Calculated properties

At the r2SCAN ΔSCF on r2SCAN+rVV10 geometries level, an O atom (in O2; bonded to O, and to Al of the surface; one of 2 alike) of reacted H2O2 (split into O2 (on Al) and 2 × H (on N)) on bare AlN(10-10) (coverage 1.08 per nm²) (remark: not checked against measurements; other products may be lower) shows an initial-state part of the O 1s shift (relative to O bonded to H and O in gaseous H2O2) of -2.62 eV. At the harmonic transition-state theory on RPBE//rev-vdW-DF2 level, the reaction CH2NCH* → CH2N* + CH* on Si-terminated TaSi2(10-12) (remark: the surface itself rearranges; the barrier may be far too high, as the path may not begin at the reactant's lowest pose) shows a base-10 logarithm of the forward reaction rate constant in s⁻¹ at 200 °C of 2.6, a base-10 logarithm of the forward reaction rate constant in s⁻¹ at 300 °C of 4.5, a base-10 logarithm of the forward reaction rate constant in s⁻¹ at 400 °C of 5.8 and a log10 of the reverse reaction rate per site in s⁻¹ at unit coverages and 300 °C of -1.6. At the harmonic transition-state theory on optB88-vdW//rev-vdW-DF2 level, the reaction CHC(O)O* + O* → CC(O)O* + OH* on the Mo(321) surface (remark: the same calculation in rev-vdW-DF2 missed its lab check on barriers) shows a log10 of the forward rate coefficient in s⁻¹ per surface site at 200 °C, for unit coverages of the reactants of 1.4, a log10 of the forward rate coefficient in s⁻¹ per surface site at 300 °C, for unit coverages of the reactants of 3.5, a log10 of the forward rate coefficient in s⁻¹ per surface site at 400 °C, for unit coverages of the reactants of 4.9 and a log10 of the reverse reaction rate per site in s⁻¹ at unit coverages and 300 °C of 5.0. At the TASK level, O vacancy near the amorphous Al₂O₃/amorphous InGaZn₄O₇ interface (1.9 Å into the amorphous Al2O3 from interface 1) (remark: one site in one model; one charge is only metastable; a lower structure may be missing; the same calculation in HSE06 missed its lab check) shows a (+2/0) charge transition level above the a-InGaZn₄O₇ VBM of 3.38 eV. According to r2SCAN+rVV10//rev-vdW-DF2, the reaction C2H5* → C2H4* + H* on Al-terminated θ-CuAl2(001) (remark: the same calculation in rev-vdW-DF2 missed its lab check) has an activation energy from the adsorbed reactant of 1.38 eV. According to harmonic transition-state theory on rev-vdW-DF2, the reaction Ru(acac)* + O* → Ru(CH3C(O)CHC(CH2)O)* + OH* on Ru(10-11) (acac: acetylacetonate) (remark: this method missed its lab check on barriers; close to its periodic image, so may depend on the cell's size; the barrier may be too low, as DFT didn't follow the whole path) has a log10 of the forward rate coefficient in s⁻¹ per surface site at 200 °C, for unit coverages of the reactants of 1.5, a log10 of the forward rate coefficient in s⁻¹ per surface site at 300 °C, for unit coverages of the reactants of 3.5 and a log10 of the forward rate coefficient in s⁻¹ per surface site at 400 °C, for unit coverages of the reactants of 4.8. According to LAK on r2SCAN geometries, a Zn atom (bonded to 4 O at 1.95 to 2.11 Å) in amorphous In-Zn oxide (In:Zn = 1:3) (defect-free, quenched sample 1) (remark: such values missed their lab check; a learned potential made the glass) has a C_Q(⁶⁷Zn) of 17.0 MHz. According to RPBE//PBE0-D3(BJ), the gas-phase reaction CH2CHNH2 → C2H2 + NH3 (remark: not checked against measurements) has a reaction enthalpy at 298 K of 133.2 kJ/mol.